Crystal; Space group; System; Functional; Remark; Result
ZrSiO4; I41/amd; N on O's site next to P on Si's site, charge -2, Cs symmetry, local vibrational mode: the 3rd highest of 3, in a phonon gap; DFT (r2SCAN); -; "fractional contribution to the kinetic energy of the mode from one oxygen atom located 2.56 Å from the defect nitrogen 0.45; mode kinetic energy fraction on the defect N 0.31; mode kinetic energy fraction on the defect P 0.04; angle between the c axis and the displacement of the defect N atom 88 degrees"
GaP; -; O_P–O_P pair, charge +2, C2v symmetry, local vibrational mode: the 4th highest of 6 found about its light atoms, shared by the defect's O and O; DFT (r2SCAN); may lie within the host's longitudinal optical band; "mode kinetic energy fraction on one of the two defect O atoms 0.36; mode kinetic energy fraction on the second of the defect's two O atoms 0.36; vibration angle from a ⟨110⟩ direction for one of the two defect O atoms 0 degrees"
ordered Hf0.5Zr0.5O2; Pc, No. 7; La_Hf–C_O pair, polar orthorhombic phase, Hf and Zr in alternate (001) planes, charge -1, at a 4-fold site of O, C1 symmetry, local vibrational mode: the only one, an asymmetric Zr-C-Hf stretch; DFT (r2SCAN); -; mode kinetic energy fraction on the defect C 0.85
GaN; -; Be_i–Sc_Ga pair, charge +2, Cs symmetry, local vibrational mode: the 4th highest of 7, mostly of atoms other than the defect's Be, in a phonon gap; DFT (r2SCAN); -; "fractional contribution to the kinetic energy of the mode from one nitrogen atom located 1.68 Å from the defect beryllium 0.35; fractional contribution to the kinetic energy of the mode from one nitrogen atom located 1.67 Å from the defect beryllium 0.35; fractional contribution to the kinetic energy of the mode from one nitrogen atom located 1.63 Å from the defect beryllium 0.17"
α-Al2O3; R-3c; C on Al's site next to C on Al's site, charge -2, Ci symmetry, local vibrational mode: the highest of 5, shared by the defect's C and C; DFT (r2SCAN); -; "mode kinetic energy fraction on one of the two defect C atoms 0.47; mode kinetic energy fraction on the second of the defect's two C atoms 0.47; mode kinetic energy fraction on O at 1.31 Å from the defect C atom (higher value of 2 such neighbors) 0.02; KE(O)/KE(mode) for O at 1.31 Å from defect C (lower ratio of 2 such atoms) 0.02; angle between the c axis and the displacement of the other of the two C atoms in the defect 70 degrees"
GaAs; -; Te_As–N_As pair, charge +1, Cs symmetry, local vibrational mode: the 3rd highest of 3; DFT (r2SCAN); -; "mode kinetic energy fraction on the defect N 0.94; kinetic energy fraction of the mode localized on a Ga neighbor at 2.09 Å from the defect N 0.02; angle between ⟨111⟩ and the displacement of the defect N atom 10 degrees"
A-type La2O3; -; C_La, charge +1, at a 4-fold site of O, 4-fold site of O and a 4-fold site of O, C1 symmetry, local vibrational mode: the highest of 6; DFT (r2SCAN); the structure may be metastable in r2SCAN; "mode kinetic energy fraction on the defect C 0.75; mode kinetic energy fraction on O at 1.30 Å from the defect C atom (higher value of 2 such neighbors) 0.14; KE(O)/KE(mode) for O at 1.30 Å from defect C (lower ratio of 2 such atoms) 0.10; angle between the c axis and the displacement of the defect C atom 90 degrees"
CuAu-I ordered InGaAs2; P-4m2; S on As's site next to interstitial H, In and Ga in alternate (001) planes (the real alloy is mostly random), charge 0, Cs symmetry, local vibrational mode: the 4th highest of 5; DFT (r2SCAN); -; "mode kinetic energy fraction on the defect S 0.75; kinetic energy fraction of the mode localized on a Ga neighbor at 2.37 Å from the defect S 0.14; angle between the c axis and the displacement of the defect S atom 39 degrees"